{"compound": "RaGe2O5", "space_group": "Cmce", "method": "HSE06 hybrid DFT", "theoretical smallest direct gap [eV]": 3.78, "theoretical band gap including spin-orbit coupling [eV]": 3.78, "mass density [g/cc]": 7.29, "energy relative to competing phases [meV per atom]": 79}
{"compound": "Al2SiS2", "space_group": "P-3m1", "method": "HSE06 hybrid DFT", "theoretical electronic band gap [eV]": 0.97}
{"compound": "ordered GaSb0.2As0.8 (1 0 0)", "space_group": "P2_1", "method": "r²SCAN+rVV10", "surface energy per unit area [J/m2]": 0.71}
{"compound": "Cd14GeSe16", "space_group": "Cm", "method": "r²SCAN+rVV10", "net spin moment [μB per atom]": 0.00}
{"compound": "Ni2W4O11Te2", "space_group": "I4/mmm", "method": "r2SCAN meta-GGA", "theoretical electronic band gap [eV]": 0.00}
{"compound": "Sr4Ca2Mn2TiGe3O18", "space_group": "P-3", "method": "r2SCAN meta-GGA", "net spin moment [μB per atom]": 0.00}
{"compound": "LaBiAl2O6", "space_group": "Cmc2_1", "method": "r2SCAN meta-GGA", "formation energy per atom [eV atom⁻¹]": -2.93}
{"compound": "Li3IrPd4Cd4In4 (1 1 0)", "space_group": "Fm-3m", "method": "r2SCAN meta-GGA", "non-dissociative CH4 adsorption energy with the r2SCAN functional [eV]": -0.08}
{"compound": "MgTi2O4", "space_group": "Cmcm", "method": "GGA-PBEsol", "bulk modulus K [GPa]": 205}
{"compound": "CsRbMo3Tc3Sb3Se3", "space_group": "P2_1/m", "method": "DFT-LDA", "net spin moment [μB per atom]": 0.00}
{"compound": "CsV4O8 (0 0 1)", "space_group": "Cm", "method": "r2SCAN meta-GGA", "remark": "may be polar", "surface energy per unit area [J/m2]": 0.43}
{"compound": "YPd", "space_group": "Pm-3m", "method": "r2SCAN meta-GGA", "modulus of rigidity (G) [GPa]": 34, "tensile modulus [GPa]": 92}
{"compound": "Rb3AsSe3", "space_group": "P213", "method": "r²SCAN+rVV10", "mass density [g/cc]": 3.74, "energy relative to competing phases [meV per atom]": -54, "cohesive energy [eV atom⁻¹]": 3.02}
{"compound": "Tl3Hg2Nb3O14", "space_group": "R-3m", "method": "r2SCAN meta-GGA", "formation energy per atom [eV atom⁻¹]": -1.72}
{"compound": "Zr3Al (3 1 0)", "space_group": "Pm-3n", "method": "r2SCAN meta-GGA", "surface energy per unit area [J/m2]": 1.78}
{"compound": "Zn2Ti3O8", "space_group": "P2_1/c", "method": "r2SCAN meta-GGA", "modulus of rigidity (G) [GPa]": 93, "tensile modulus [GPa]": 245}
{"compound": "Rb3Rh2I9", "space_group": "R-3c", "method": "vdW-DF-cx", "volume per atom [Å³ per atom]": 37.5}
{"compound": "Li10Mg3Zn7N10", "space_group": "Pmn21", "method": "r2SCAN meta-GGA", "bulk modulus K [GPa]": 121}
{"compound": "Ac2BeO4", "space_group": "P2_1/c", "method": "HSE06 hybrid DFT", "net spin moment [μB per atom]": 0.00}
{"compound": "Ti2Hg2O", "space_group": "P-3m1", "method": "r2SCAN meta-GGA", "mass density [g/cc]": 10.78, "energy relative to competing phases [meV per atom]": 98, "cohesive energy [eV atom⁻¹]": 3.72, "density of states at the Fermi level [per eV per atom]": 0.29}
{"compound": "Nb6PbTe", "space_group": "Cmcm", "method": "r2SCAN meta-GGA", "net spin moment [μB per atom]": 0.00}
{"compound": "LiP3H2", "space_group": "P2_1/c", "method": "r2SCAN meta-GGA", "net spin moment [μB per atom]": 0.00}
{"compound": "GaSBr (0 1 0)", "space_group": "Pca2_1", "method": "r²SCAN+rVV10", "ionization potential (IP) [eV]": 7.34}
{"compound": "MoTeO6", "space_group": "P321", "method": "r²SCAN+U", "volume per atom [Å³ per atom]": 14.0}
{"compound": "CsZn4As3", "space_group": "P4/mmm", "method": "G0W0 with spin-orbit coupling", "theoretical electronic band gap [eV]": 0.64}
{"compound": "Tl3Y3WO12", "space_group": "R3", "method": "r2SCAN meta-GGA", "net spin moment [μB per atom]": 0.00}
{"compound": "Ti2VN3 (10-10)", "space_group": "P6_3/mmc", "method": "r2SCAN meta-GGA", "surface energy per unit area [J/m2]": 1.76}
{"compound": "CaIr2B2 (1 1 0)", "space_group": "Fddd", "method": "r²SCAN+rVV10", "surface energy per unit area [J/m2]": 1.97}
{"compound": "KHfS2", "space_group": "P6_3/mmc", "method": "a learned potential, on a structure that the potential relaxed and DFT didn't", "MLIP-relaxed volume (no DFT relaxation) [Å³ per atom]": 21.36, "E_f (MLIP energy and geometry, not DFT-relaxed) [eV atom⁻¹]": -1.675, "energy relative to competing phases from a machine-learning potential, on a geometry optimized with the potential but not with DFT [meV per atom]": 52}
{"compound": "Be2SiS2Br4", "space_group": "Ibam", "method": "HISS", "theoretical HISS band gap [eV]": 5.14, "theoretical difference between the lowest direct and fundamental band gaps (E_dir − Eg) in HISS [eV]": 0.38}
{"compound": "Ni3Ga2Ge", "space_group": "P2_12_12_1", "method": "r2SCAN meta-GGA", "net spin moment [μB per atom]": 0.00}
{"compound": "La5Pd3", "space_group": "I4/mcm", "method": "r2SCAN meta-GGA", "maximum local magnetic moment [μB]": 0.14, "net magnetization [T]": 0.08, "absolute DOS spin polarization at EF [%]": 11, "lowest energy among non-FM spin configurations, referenced to FM [meV per magnetic atom]": 9}